Q: What does r2SCAN+rVV10 give for S at the coincidence interface of Ru(0001) with two sheets of graphene (one solute atom per 0.82 nm², matched at 13:16 surface cells, rotated by 13.9°, graphene strained by -1% and -1%) (remark: the same calculation in r2SCAN missed its lab check; an idealized interface, with no sites tried inside the graphene)?
A: The Rice-Wang strengthening energy per solute atom (negative if embrittling) with the solute on the graphene fracture surface is 3.30 eV and the work-of-separation change per unit area (solute on the graphene free surface after fracture) is 0.65 J/m^2.

Task: estimate the PBEsol result for Mn at the coincidence interface of Cu(111) with Mo(110) (one solute atom per 1.11 nm², matched at 10:8 surface cells, rotated by 5.3°, Mo strained by 0.3% and -1.7%) (remark: the same calculation in r2SCAN missed its lab check; an idealized interface, with no sites tried inside the Mo; the conductor would break within itself first).
Answer: change in ideal work of separation per segregant atom, Rice-Wang thermodynamic model, segregant on the Mo fracture surface (negative if embrittling) 0.61 eV

Q: What does RPBE give for Co-doped Σ3 (112)[11̄0] symmetric tilt grain boundary of fcc Rh (solute concentration at the boundary of 1 atom/0.71 nm²) (remark: only its sign in r2SCAN was checked against measurements)?
A: The change in ideal work of separation per segregant atom, Rice-Wang thermodynamic model, segregant remaining at its as-fractured site (negative if embrittling) is 0.01 eV.

Q: What does PBEsol give for Mo_Ti at the (113) twin boundary in C54 TiSi₂ (area per solute 0.72 nm², axis convention a < b < c) (remark: not checked against measurements; the fracture surfaces are metastable)?
A: The change in ideal work of separation per segregant atom, Rice-Wang thermodynamic model, segregant remaining at its as-fractured site (negative if embrittling) is 0.37 eV.

Task: estimate the PBEsol result for Ag at the W Σ3 (112) symmetric tilt GB with [11̄0] tilt axis (bcc) (solute concentration at the boundary of 1 atom/0.74 nm²) (remark: only its sign in r2SCAN was checked against measurements).
Answer: effect of solute on work of separation, per solute atom, Rice-Wang (positive = cohesion-enhancing, negative = embrittling), ground-state solute site on either fracture surface -2.20 eV

Q: What does PBEsol give for interstitial Cu at the Σ5 (210)[001] symmetric tilt grain boundary in rock-salt TiN (solute concentration at the boundary of 1 atom/0.80 nm²) (remark: not checked against measurements)?
A: The effect of solute on work of separation, per solute atom, Rice-Wang (positive = cohesion-enhancing, negative = embrittling), ground-state solute site on either fracture surface is 0.34 eV.

Q: What does r2SCAN+rVV10 give for In at the coincidence interface of Cu(111) with two sheets of graphene (one solute atom per 0.66 nm², matched at 12:13 surface cells, rotated by 16.1°, graphene strained by -1.5% and -1.5%) (remark: the same calculation in r2SCAN missed its lab check; an idealized interface, with no sites tried inside the graphene)?
A: The Rice-Wang strengthening energy per solute atom (negative if embrittling) with the solute on the graphene fracture surface is 2.56 eV and the work-of-separation change per unit area (solute on the graphene free surface after fracture) is 0.62 J/m^2.

Task: estimate the PBEsol result for Mg substituting for Al at the Σ5 (310)[001] symmetric tilt grain boundary in L12 Al3Sc (one solute atom per 1.06 nm²) (remark: not checked against measurements).
Answer: effect of solute on work of separation, per solute atom, Rice-Wang (positive = cohesion-enhancing, negative = embrittling), ground-state solute site on either fracture surface -0.28 eV

Task: estimate the r2SCAN result for Sc at the Σ19 (116)[11̄0] STGB in bcc Mo (solute concentration at the boundary of 1 atom/0.61 nm²) (remark: only its sign was checked against measurements).
Answer: change in ideal work of separation per segregant atom, Rice-Wang thermodynamic model, segregant remaining at its as-fractured site (negative if embrittling) 0.40 eV and W_sep(segregated) − W_sep(clean), as-cleaved solute position 0.10 J/m^2

Task: estimate the r2SCAN result for Ti at the Σ5 (001) twist grain boundary in fcc Al (one solute atom per 0.80 nm²) (remark: only its sign was checked against measurements; may depend on the cell's size).
Answer: effect of solute on work of separation, per solute atom, Rice-Wang (positive = cohesion-enhancing, negative = embrittling), ground-state solute site on either fracture surface 0.27 eV and ΔW_sep (solute at its lowest-energy fracture-surface site) 0.05 J/m^2

Task: estimate the RPBE result for Ar-doped Σ3 (111)[11̄0] symmetric tilt grain boundary of fcc Cu (solute concentration at the boundary of 1 atom/0.66 nm²) (remark: only its sign in r2SCAN was checked against measurements).
Answer: effect of solute on work of separation, per solute atom, Rice-Wang (positive = cohesion-enhancing, negative = embrittling), ground-state solute site on either fracture surface -5.82 eV

Task: estimate the RPBE result for Mn at the Ir(111)/TaN(0001) coincidence interface with N-terminated WC-type TaN (area per solute 1.02 nm², supercell with 16:13 surface cells, rotation angle 13.9°, in-plane strains in TaN of 2.7% and 2.7%) (remark: the same calculation in r2SCAN missed its lab check; an idealized interface, with no sites tried inside the TaN; the fracture surfaces are metastable).
Answer: change in ideal work of separation per segregant atom, Rice-Wang thermodynamic model, segregant on the Ir fracture surface (negative if embrittling) -0.82 eV

Q: What does r2SCAN give for In located at the Σ7 (0001) twist grain boundary of hcp Ru (solute concentration at the boundary of 1 atom/1.33 nm²) (remark: only its sign was checked against measurements)?
A: The effect of solute on work of separation, per solute atom, Rice-Wang (positive = cohesion-enhancing, negative = embrittling), ground-state solute site on either fracture surface is -1.72 eV and the ΔW_sep (solute at its lowest-energy fracture-surface site) is -0.21 J/m^2.

Q: What does RPBE give for Mn at the Mo(110)/N-terminated wurtzite AlN(0001̄) coincidence interface (area per solute 0.84 nm², supercell with 6:5 surface cells, rotation angle 19.5°, in-plane strains in AlN of 1.4% and -0.6%) (remark: the same calculation in r2SCAN missed its lab check; an idealized interface, with no sites tried inside the AlN; includes a transfer of charge that parted faces wouldn't have)?
A: The ΔW_sep per solute atom (Rice-Wang), solute on the AlN fracture surface, negative for embrittlement is -2.07 eV.

Q: What does r2SCAN give for substitutional Mn on the Sc site at the Al₃Sc(111)/Ru(0001) coincidence interface (1 solute per 0.87 nm², 3:13 surface unit cell match, twist angle 16.1°, Ru strain 2.7% and 2.7%) (remark: this method missed its lab check; an idealized interface, with no sites tried inside the Ru; the conductor would break within itself first)?
A: The ΔW_sep per solute atom (Rice-Wang), solute on the Al₃Sc fracture surface, negative for embrittlement is 0.20 eV and the change in work of separation per unit area, solute on the Al₃Sc fracture surface is 0.04 J/m^2.

Task: estimate the PBEsol result for substitutional Ru_Ti at the coincidence-site interface of C54-structure TiSi₂(001) with WC-structured TaN(0001) terminated by Ta (interfacial area of 1.38 nm² per solute, 7:19 surface-cell matching, rotated 4.2°, strains of -1.2% and -1.8% applied to TaN, a the shortest and c the longest lattice axis) (remark: the same calculation in r2SCAN missed its lab check; an idealized interface, with no sites tried inside the TaN; the conductor would break within itself first).
Answer: ΔW_sep per solute atom (Rice-Wang), solute on the TiSi₂ fracture surface, negative for embrittlement -0.09 eV

Q: What does r2SCAN give for Al-site Ta at the [11̄0] symmetric tilt Σ3 (111) grain boundary in CsCl-type IrAl (solute concentration at the boundary of 1 atom/0.62 nm²) (remark: not checked against measurements; the fracture surfaces are metastable)?
A: The effect of solute on work of separation, per solute atom, Rice-Wang (positive = cohesion-enhancing, negative = embrittling), ground-state solute site on either fracture surface is 0.38 eV, the ΔW_sep (solute at its lowest-energy fracture-surface site) is 0.10 J/m^2 and the fracture-surface segregation energy, lowest over the sites of both surfaces, relative to substitutional solute in bulk IrAl (negative = attractive) is -1.96 eV.

Q: What does PBEsol give for Al₃Sc(111) / TaN(0001) (WC type, N-terminated) coincidence interface containing interstitial F (area per solute 0.87 nm², supercell with 1:4 surface cells, rotation angle 0°, in-plane strains in TaN of -1.6% and -1.6%) (remark: the same calculation in r2SCAN missed its lab check; an idealized interface, with no sites tried inside the TaN; the fracture surfaces are metastable; the conductor would break within itself first)?
A: The ΔW_sep per solute atom (Rice-Wang), solute on the TaN fracture surface, negative for embrittlement is -2.38 eV.

Q: What does PBEsol give for Zn substituting for Al at the (211) twin boundary in θ-CuAl₂ (solute concentration at the boundary of 1 atom/0.74 nm²) (remark: not checked against measurements)?
A: The effect of solute on work of separation, per solute atom, Rice-Wang (positive = cohesion-enhancing, negative = embrittling), ground-state solute site on either fracture surface is -0.18 eV.

Task: estimate the r2SCAN result for substitutional Ru on Ni sites at the (101) twin boundary of MnP-type NiSi (solute concentration at the boundary of 1 atom/1.01 nm²) (remark: not checked against measurements; the fracture surfaces are metastable).
Answer: effect of solute on work of separation, per solute atom, Rice-Wang (positive = cohesion-enhancing, negative = embrittling), ground-state solute site on either fracture surface -0.48 eV, ΔW_sep (solute at its lowest-energy fracture-surface site) -0.08 J/m^2 and fracture-surface segregation energy, lowest over the sites of both surfaces, relative to substitutional solute in bulk NiSi (negative = attractive) -0.36 eV

Task: estimate the r2SCAN result for Ti substituting for W at the coincidence interface of tetragonal WSi₂(110) with N-terminated TiN(111) (area per solute 0.71 nm², supercell with 4:9 surface cells, rotation angle 0.2°, in-plane strains in TiN of 1.2% and 0.4%) (remark: this method missed its lab check; an idealized interface, with no sites tried inside the TiN; the fracture surfaces are metastable).
Answer: ΔW_sep per solute atom (Rice-Wang), solute on the WSi₂ fracture surface, negative for embrittlement 0.99 eV and change in work of separation per unit area, solute on the WSi₂ fracture surface 0.22 J/m^2

Q: What does RPBE+D4 give for Ni at the coincidence interface of Rh(111) with two sheets of graphene (one solute atom per 0.81 nm², matched at 13:16 surface cells, rotated by 13.9°, graphene strained by -1.6% and -1.6%) (remark: the same calculation in r2SCAN missed its lab check; an idealized interface, with no sites tried inside the graphene; its dispersion energy is unsure; its electronic state is unsure)?
A: The Rice-Wang strengthening energy per solute atom (negative if embrittling) with the solute on the graphene fracture surface is 3.90 eV.